Bi2Te3 [R-3m], +2% biaxial strain in the (0001) plane, other dimensions held by PBE+D3(BJ) => strain energy per atom 6.972 meV per atom, average in-plane stress (σ_xx + σ_yy)/2 (tensile > 0) 1.721 GPa
Pt6TiSi2 [P-6, #174], biaxial ε_∥ = -1%, (0001) plane by PET-OMat-S (machine-learned potential) => strain energy per atom 1.556 meV per atom, average in-plane stress (σ_xx + σ_yy)/2 (tensile > 0) -1.687 GPa
AlH3 [Pnnm, #58], biaxial ε_∥ = -3%, (010) plane by DFT (PBEsol) => strain energy per atom 5.220 meV per atom, average in-plane stress (σ_xx + σ_yy)/2 (tensile > 0) -2.999 GPa
EuPdPtAs2 [P4/nmm, #129], biaxial ε_∥ = -3%, (001) plane by SevenNet-0 (machine-learned potential) => strain energy per atom 8.022 meV per atom, average in-plane stress (σ_xx + σ_yy)/2 (tensile > 0) -2.300 GPa
Ag2BrI [C2/m, #12], [010]–[100] shear strain: +1.2% by SevenNet-l3i5 (machine-learned potential) => strain energy per atom 0.069 meV per atom, τ 0.068 GPa
HfZrTiSe6, nanosheet, +0.75% in-plane biaxial strain by LAK => strain energy per atom 1.182 meV per atom, average in-plane stress (tensile positive) 0.647 N/m
NaLuO2 [I4_1/amd, #141], (001)-plane biaxial strain: +2.25%, cell clamped out of plane by optB88-vdW => strain energy per atom 12.63 meV per atom, average in-plane stress (σ_xx + σ_yy)/2 (tensile > 0) 6.447 GPa
MgZn3O4 [P3m1, #156], biaxial ε_∥ = -1.2%, (0001) plane by PET-OMAD-S+D3(BJ) (machine-learned potential) => strain energy per atom 2.268 meV per atom, average in-plane stress (σ_xx + σ_yy)/2 (tensile > 0) -2.615 GPa
MnFeC2O6 [R-3, #148], biaxial ε_∥ = +1.5%, (0001) plane by PET-OMat-S (machine-learned potential) => strain energy per atom 3.133 meV per atom, average in-plane stress (σ_xx + σ_yy)/2 (tensile > 0) 3.122 GPa
Ta2CN [P3m1, #156], (0001)-plane biaxial strain: -3%, cell clamped out of plane by MACE-MPA-0 (machine-learned potential) => strain energy per atom 38.16 meV per atom, average in-plane stress (σ_xx + σ_yy)/2 (tensile > 0) -17.71 GPa
wurtzite GaP, under uniaxial strain of +0.5% in the [1-100] direction by GFN1-xTB (tight binding) => strain energy per atom 0.180 meV per atom, uniaxial normal stress (compression negative) 0.512 GPa
WMoO6 [Pmma, #51], (100)-plane biaxial strain: +2%, cell clamped out of plane by PET-OMat-S (machine-learned potential) => strain energy per atom 13.42 meV per atom, average in-plane stress (σ_xx + σ_yy)/2 (tensile > 0) 6.987 GPa
ZrNb5N6 [R32, #155], biaxial ε_∥ = +1.5%, (10-10) plane by DFT (r2SCAN) => strain energy per atom 9.575 meV per atom, average in-plane stress (σ_xx + σ_yy)/2 (tensile > 0) 9.332 GPa
Sn3Ge3Si4 [Imm2, #44], under uniaxial strain of +0.75% in the [010] direction by DFT (PBE) => strain energy per atom 0.394 meV per atom, uniaxial normal stress (compression negative) 0.652 GPa
CdZnAl4O8 [F-43m, #216], +4.5% [110] uniaxial strain, lateral dimensions fixed by MACE-MPA-0 (machine-learned potential) => strain energy per atom 18.12 meV per atom, uniaxial normal stress (compression negative) 12.15 GPa
Se [Pm-3m, #221], biaxial ε_∥ = +1.2%, (001) plane by DFT (PBE) (remark: doubtful) => strain energy per atom 3.476 meV per atom
AgInPCl [P3m1, #156], biaxial ε_∥ = +3%, (10-10) plane by PET-OMAD-S+D3(BJ) (machine-learned potential) => strain energy per atom 10.57 meV per atom, average in-plane stress (σ_xx + σ_yy)/2 (tensile > 0) 2.285 GPa
SnSSe [Cm, #8], biaxial ε_∥ = -0.8%, (001) plane by PBE+D3(BJ) => strain energy per atom 1.290 meV per atom, average in-plane stress (σ_xx + σ_yy)/2 (tensile > 0) -1.064 GPa
InGaPAs [Pm, #6], (100)-plane biaxial strain: +2.4%, cell clamped out of plane by PET-MAD-S 1.6+D3(BJ) (machine-learned potential) => strain energy per atom 11.90 meV per atom, average in-plane stress (σ_xx + σ_yy)/2 (tensile > 0) 3.191 GPa
CdHgSSe [P3m1, #156], biaxial ε_∥ = +2%, (0001) plane by LAK => strain energy per atom 6.289 meV per atom, average in-plane stress (σ_xx + σ_yy)/2 (tensile > 0) 1.733 GPa
theta-TaN [P-6m2], +1.2% biaxial strain in the (0001) plane by MACE-MPA-0 (machine-learned potential) => strain energy per atom 8.105 meV per atom, average in-plane stress (σ_xx + σ_yy)/2 (tensile > 0) 9.963 GPa
Ba3Cd2Sb4 [C2/m, #12], under uniaxial strain of +1% in the [010] direction by PET-OMat-S (machine-learned potential) => strain energy per atom 0.362 meV per atom, uniaxial normal stress (compression negative) 0.343 GPa
Ba2CaIrO6 [Fm-3m, #225], under uniaxial strain of +0.8% in the [001] direction by PET-OMat-S (machine-learned potential) (remark: not the ground state) => strain energy per atom 0.554 meV per atom, uniaxial normal stress (compression negative) 1.449 GPa
HfSSe [P2/m], +1% uniaxial strain along [001] by PET-OMat-S+D3(BJ) (machine-learned potential) => strain energy per atom 0.863 meV per atom, uniaxial normal stress (compression negative) 1.214 GPa